Computed values

AgBiO2 (P4mm) | r2SCAN+rVV10 | computed band gap: 0.25 eV